DFT results

single Zr adatom at a close-packed step of fcc Co(100); RPBE (remark: the same calculation in r2SCAN+rVV10 missed its lab check on metal adatoms); adsorption energy at the step foot, relative to the free atom (negative = bound): -6.285 eV
a Si vacancy near the interface of SiO2 on the polar faces of 4H-SiC (model 4), 6.4 Å into the 4H-SiC from interface 2, the C face, (000-1), of 4H-SiC against SiO2, at a site bonded to 4 C, Fermi level at the VBM of 4H-SiC, against Si; HISS (remark: one site in one model; the defect moves or rebonds away from this site; a broken-symmetry spin state; not checked against measurements); defect formation energy E_f for q = 0: 7.88 eV
gaseous In2(C8H18As)2(Et)4 (C8H18As has SMILES CC(C)(C)[As-]C(C)(C)C), from the crystal with space group P2/c, Z = 2 per primitive cell; rev-vdW-DF2; smallest harmonic vibrational wavenumber ν̃_min: 26 cm^-1
a-InGaZnO (In:Ga:Zn = 2:3:1), O atom (bonded to 2 In and 1 Ga; 2.74 Å from the defect) at interstitial H (charge +1; as a hydroxyl; nearest metals Ga at 2.5 Å, In at 2.7 Å, In at 2.9 Å, Zn at 3.1 Å and Ga at 3.1 Å); r²SCAN (remark: not checked against measurements; a learned potential made the glass; without the cell's charged background, about 0.2 eV higher per unit of positive charge; with the core hole its sign may differ); O 1s binding energy shift in the initial-state approximation, relative to the O mean in the pristine film: 0.09 eV; O 1s binding energy shift in the initial-state approximation, relative to the same atom without the defect: 0.20 eV
non-crystalline GeS2, reaction Ge-S + H2 → Ge-H + H-S of one molecule with one Ge-S bond, for one representative 2.22 Å Ge–S bond, attacked Ge coordinated by 4 S, leaving S by 2 Ge, Ge–S–Ge angle 106°; r²SCAN+rVV10 (remark: not checked against measurements; a learned potential made the glass); relative energy ΔE of the reactant complex (free gas + empty glass = 0): -0.08 eV
near-interfacial oxygen vacancy in the GeO2/Ge(111) system, 2-coordinated site (all Ge) in amorphous GeO2, 4.7 Å away from interface 1; HSE (remark: one site in one model; one charge is only metastable; this method missed its lab check); +2/+1 CTL with respect to the VBM of Ge: -0.18 eV; trap level depth Ec − Et for the +2/+1 transition, relative to Ec of germanium: 0.84 eV; ε(+2/+1) − E_VBM, a-GeO2: 3.26 eV; EC − Et (+2/+1, a-GeO2): 1.93 eV; +2/0 CTL with respect to the VBM of Ge: -0.91 eV; trap level depth Ec − Et for the +2/0 transition, relative to Ec of germanium: 1.58 eV
a-InGaZnO4 (low density, 4.75 g/cc), O atom (of a hydroxyl; neighbours Zn at 2.12 Å (which has 4 O), Zn at 2.13 Å (4 O), In at 2.21 Å (6 O); H at 0.996 Å; 1.0 Å from the defect) at interstitial H (charge +1; as a hydroxyl; nearest metals Zn at 2.5 Å, In at 2.6 Å, Zn at 2.6 Å, In at 2.8 Å and In at 3.0 Å); r²SCAN with a full core hole (remark: such values missed their lab check; a learned potential made the glass); O K-edge absorption onset shift relative to the same atom without the defect: 1.77 eV; defect-induced shift of the same atom's O K-edge absorption centroid: 1.15 eV
bilayer of GaSe-type GaInS2 (S-In-Ga-S from the bottom) on SnS2 sliding from AbC AbbA to AbC BccB stacking, stacking listed bottom to top, anions in uppercase, layers strained to a common in-plane lattice constant; r²SCAN+rVV10 (remark: not checked against measurements); lattice const.: 3.682 Å; ε_biax(SnS2 layer): 0.74 %; biaxial strain of the GaSe-type GaInS2 (S-In-Ga-S from the bottom) layer: -0.74 %; magnitude of the electrostatic potential step across a lone GaSe-type GaInS2 layer on this lattice: 0.437 V; electrostatic potential step change (top − bottom, in vacuum): -1.2 mV; switchable 2D polarisation (half the magnitude of the change in vertical dipole per unit area): 0.005 pC/m
MoSi2 [I4/mmm], interstitial S, under 1 bar each of H2S and H2, if no compound forms; r²SCAN+rVV10 on rescaled r²SCAN geometries (remark: not checked against measurements); base-10 logarithm of the solid solubility of sulfur at 100 °C in atoms per matrix atom: -90.6; base-10 logarithm of the solid solubility of sulfur at 400 °C in atoms per matrix atom: -51.3; base-10 logarithm of the solid solubility of sulfur at 800 °C in atoms per matrix atom: -33.0
ligand-exchange pathway from Ti(CH3)Cl3 + SiCl4 to TiCl4 + SiCl3CH3 in the gas phase; PBE0-D3(BJ)//ωB97X-D3(BJ) (remark: not checked against measurements); activation enthalpy ΔH‡ at 298 K for the singlet pathway from isolated reactants: 132.8 kJ mol⁻¹
Ag [Fm-3m], Hf migration by the vacancy mechanism, on Ag's site, paired with a vacancy of Ag; optB86b-vdW on r²SCAN geometries (remark: the same calculation in r2SCAN missed its lab check on differences between solutes); activation energy for diffusion including vacancy formation, thermal equilibrium vacancies: 1.92 eV; activation energy of diffusion at a fixed vacancy concentration: 0.97 eV
clean Pd(111), surface Pd atom (bonded to 9 Pd, and to C of the adsorbate; 0.1 Å above the adsorbate-free surface's top heavy atom; one of 4 alike) beside the adsorbed product of the step CoCp(CO)2 → Co(C5H5)(CO)* + CO*, coverage 0.95 × 10¹⁴ cm⁻²; RPBE ΔSCF on r²SCAN+rVV10 geometries (remark: its lab check passed, but had no case like this; may be in another magnetic state; the product may have lower forms); Pd 3d5/2 core-level binding energy relative to EF (calibrated against one experimental peak): 335.49 eV; ΔBE(Pd 3d5/2) vs. the substrate peak: 0.40 eV
substitutional aluminum (Al_Hf) near the interface in an amorphous HfO2-on-Al2O3 stack, both layers amorphous, 6-coordinated site (all O) in amorphous HfO2, 1.1 Å away from interface 2; HSE (remark: one site in one model; includes a wider rearrangement of the stack; involves a charge at which the stack's own anions bond to each other; not converged with the cell's size; this method missed its lab check); ε(+1/-1) − E_VBM, a-HfO2: 1.12 eV; EC − Et (+1/-1, a-HfO2): 4.43 eV; ε(+1/-1) − E_VBM, a-Al2O3: 0.88 eV; EC − Et (+1/-1, a-Al2O3): 4.56 eV
a-In-Zn-O (cation ratio In:Zn = 5:1), O atom (bonded to 3 In and 1 Zn; 3.98 Å from the defect) (the lower in coupling of 2 such) at interstitial H (charge +1; as a hydroxyl; nearest metals In at 2.6 Å, In at 2.7 Å, In at 2.7 Å, In at 2.8 Å and In at 2.8 Å); HSE06 on r²SCAN geometries (remark: such values missed their lab check; a learned potential made the glass); ¹⁷O quadrupole coupling C_Q (eQV_zz/h): 2.52 MHz
the product complex of the gas-phase ligand exchange Cu(dmap)2 + Zn(C2H5)2 → Cu(C2H5)(dmap) + Zn(C2H5)(dmap), doublet; dmap: 1-dimethylamino-2-propoxide; PW6B95-D3(BJ)//ωB97X-D3(BJ) (remark: not checked against measurements); enthalpy at 298 K with respect to the infinitely separated reactants: -114.9 kJ mol⁻¹
Te-doped InSb (F-43m, 4.5×10²⁰ cm⁻³, 3.12% of Sb sites substituted), periodic doping, neutral charge state, lattice vectors held at pristine r2SCAN+rVV10 values, SOC off; HSE06 on r²SCAN geometries (remark: this method missed its lab check); calculated bandgap shift of the undoped host with the same number of added electrons and a uniform compensating background: -0.012 eV
interfacial Ir in the Cu(111)/bcc-Ta(110) coincidence-lattice supercell, one solute per 0.78 nm² of interface, lattice-matched at 14:10 surface cells with a 10.2° twist, mismatch strain of 3.1% and -2.7% taken up by Ta; GGA-PBEsol (remark: the same calculation in r2SCAN missed its lab check; an idealized interface, with no sites tried inside the Ta; the conductor would break within itself first); Rice-Wang change in work of separation per solute atom, solute on the Ta fracture surface (negative if embrittling): 0.19 eV
reaction Cu(Me-amd)* → Cu(CH3NC(CH3)NCH2)* + H* on Al-terminated θ-CuAl2(001) precovered with 6.2 C2H5 per nm², 1.46 nm² cell, Me-amd: N,N'-dimethylacetamidinate; rev-vdW-DF2 (remark: the layer has a lower arrangement that the search missed; the surface itself rearranges; the layer rearranges into a higher form than its reference, and a lower one may exist); C–H distance in the transition state, breaking bond: 1.55 Å; imaginary frequency of the transition state (magnitude, rigid slab): 1078 cm^-1; net adsorbate charge at the transition state from Bader analysis: -1.61 e; zero-point energy contribution to the forward activation barrier: -0.21 eV
reaction Al(C2H5)(Cp)* → Al(Cp)* + C2H5* on Al/Ir-terminated IrAl(110); harmonic transition-state theory on rev-vdW-DF2 (remark: this method missed its lab check on barriers; an adsorbate's ring lies on the surface, and has nearly left its metal; the barrier may be far too high, as the top wasn't joined to the reactant; no saddle, as the path falls straight to the products); log10 of the forward rate coefficient in s⁻¹ at 200 °C: -0.3; log10 of the forward rate coefficient in s⁻¹ at 300 °C: 2.2; log10 of the forward rate coefficient in s⁻¹ at 400 °C: 4.0
InP [F-43m, cubic], P-site Si at the 90° In-core Shockley partial, Burgers vector 1/6⟨112⟩, line along ⟨110⟩, glide plane (111), core structure: glide set, with the double-period reconstruction, one defect per 16.7 Å of line; r²SCAN (remark: this method missed its lab check in Si; includes the potential of a charged line, which depends on the cell); binding energy to the dislocation, positive if they attract, Fermi level 64% of the way up the gap, charge +1 at the core and -1 in the bulk: 0.59 eV; binding energy to the dislocation in charge state -1 (positive = attractive): 0.26 eV
freestanding Hf0.5Zr0.5O2 membrane with (011) faces and 16 cation layers, derived from the polar oIII polymorph (Pca2_1), [001] polar axis, Hf and Zr on alternating atomic planes, pristine surfaces; one-shot HSE06 on r²SCAN+rVV10 orbitals and geometries (remark: not checked against measurements); bulk energy of the parent phase with respect to monoclinic P21/c bulk: 66.1 meV per cation
a-In-Ga-O (cation ratio In:Ga = 1:5), O atom (bonded to 3 Ga; 2.76 Å from the defect) at an O vacancy (charge 0; the missing O was bonded to 4 Ga; nearest metals Ga at 1.5 Å, Ga at 2.0 Å, Ga at 2.3 Å, Ga at 2.4 Å and Ga at 3.3 Å); r²SCAN (remark: such values missed their lab check; a learned potential made the glass; the sign means little, as η is near 1); ¹⁷O quadrupole coupling C_Q (eQV_zz/h): 4.49 MHz; EFG asymmetry parameter η: 0.98
reaction SiH3Cl* → SiH2Cl* + H* on Si-terminated NiSi2(111) precovered with 5.2 CH2CHCH2 per nm², cell cross-section 1.15 nm^2; harmonic transition-state theory on r²SCAN+rVV10//rev-vdW-DF2 (remark: the same calculation in rev-vdW-DF2 missed its lab check on clean surfaces' barriers; the layer has a lower arrangement that the search missed; the surface itself rearranges; the layer rearranges into a higher form than its reference, and a lower one may exist; the search may have missed a lower arrangement of the layer); decadic logarithm of the reactive sticking coefficient at 300 °C in the absence of blocking by the layer: -11.6
clean Rh(111), ordered monolayer of the phosphonic acid C8H19O3P (R-PO(OH)2 → RPO3H* + ½ H2, R = octyl), molecules packed at 4.02 per nm², 1 to a cell; optB88-vdW on rev-vdW-DF2 geometries (remark: not checked against measurements); reaction energy per molecule relative to the uncoated surface and gas-phase molecules (negative = favorable): -2.47 eV
Pb2ZrTiO6 [R3m, rhombohedral], interstitial Pt; DD-RSH-CAM; dNN(Pt–O) at q = +5: 1.92 Å; dNN(Pt–O) at q = +4: 2.01 Å; dNN(Pt–O) at q = +3: 2.02 Å; dNN(Pt–O) at q = +2: 2.02 Å
β-Si3N4(0001) with 6.0 NH2 and 6.0 NH per nm², band of the symmetric N-H stretch of weakly hydrogen-bonded NH2 bonded to Si (6 modes per cell) at the reacting site before the step N-H* + HfBr4 → N-HfBr3* + HBr, 1.5 nm² cell; rev-vdW-DF2; average interatomic distance in the bonds that stretch: 1.021 Å
fluorinated α-Al2O3(0001), θ(F) = 15.3 nm⁻², reaction Al* + 3 F* + 3 iPrOH(g) → Al vacancy + Al(OiPr)3(g) + 3 HF(g) at a top Al atom (originally bonded to 3 O and 3 F), 1.37 nm^2 surface supercell; r²SCAN+rVV10 (remark: this method missed its lab check on which materials etch); overall reaction energy, normalised to the number of atoms removed: 6.35 eV
SiO2-covered Si(001) strained by 1.5% in biaxial compression, Si dangling bond (backed by three Si) (charge 0; spin moment 1 μB; 0.9 Å into the Si from the interface; nearest its centre are Si at 0.0 Å, Si at 2.3 Å and Si at 2.3 Å) in a stack; PBEsol on HSE06 geometries (remark: atoms' shifts narrowly missed their lab check; one small model of the interface); defect-induced initial-state Si 2p CLS of a single atom at 0.0 Å from the centre of the defect: 0.26 eV; mean initial-state Si 2p core-level shift (CLS) in binding energy due to the defect for 2 atoms at 2.3 Å from its centre: 0.02 eV; defect-induced initial-state Si 2p CLS of a single atom at 2.4 Å from the centre of the defect: 0.08 eV; defect-induced initial-state O 1s CLS of a single atom at 3.2 Å from the centre of the defect: 0.03 eV; defect-induced initial-state O 1s CLS of a single atom at 3.3 Å from the centre of the defect: 0.01 eV; mean initial-state Si 2p core-level shift (CLS) in binding energy due to the defect for 2 atoms at 3.4 Å from its centre: 0.03 eV
V2N [P-31m, trigonal], interstitial Mg; r²SCAN (remark: not checked against measurements; it pushes an atom of V off its site); Mg defect formation energy (reference: elemental bulk Mg): 6.71 eV
parallel bilayer of CdI2-type ZnCl2 on GaS in AbbA BcA stacking, stacking listed bottom to top, anions in uppercase, layers strained to a common in-plane lattice constant; HSE06 on r²SCAN+rVV10 geometries (remark: not checked against measurements); calculated VBM–CBM gap: 3.26 eV
surface reaction MoCl5* + SiI3* ⟶ MoCl4* + SiClI3* on the Si-terminated Mo5Si3(110) slab; harmonic transition-state theory on rev-vdW-DF2 (remark: this method missed its lab check on barriers; the saddle has no imaginary mode on a rigid slab; further bonds break past the saddle); log10 of the site-normalized forward rate constant in s⁻¹ at unit coverages, 200 °C: 2.0; log10 of the site-normalized forward rate constant in s⁻¹ at unit coverages, 300 °C: 3.8; log10 of the site-normalized forward rate constant in s⁻¹ at unit coverages, 400 °C: 5.0
bulk Ga2O3 [C2/m], etch reaction 1/2 Ga2O3(s) + 3 HCl(g) + 2 CH3CN(g) → GaCl3(CH3CN)2(g) + 1.5 H2O(g); rev-vdW-DF2//r²SCAN+rVV10 (remark: only r2SCAN+rVV10 has a lab check's verdict); overall reaction energy, normalised to the number of atoms removed: -1.18 eV